At the DD-PBE0 on HSE06 geometries level, the complex formed by a nitrogen vacancy and silicon-site phosphorus in beta-Si3N4 (space group #176) (charge +1, spin 1/2, on the N site with 3 Si at a mean 1.74 Å, about C1 symmetry, nucleus: P with 3 N at 1.68 Å, part of the defect and with the most spin) (remark: this charge is never the stable one) shows a N↑ − N↓ in the atom's Voronoi cell of 0.285 electrons.
At the PBEsol on HSE06 geometries level, the complex formed by an oxygen vacancy and silicon-site zirconium in low quartz (SiO2) (charge -1, spin 1/2, about C1 symmetry, nucleus: Si with 3 O at 1.68 Å, 2.66 Å from the atom with the most spin) shows a N↑ − N↓ in the atom's Voronoi cell of 0.133 electrons.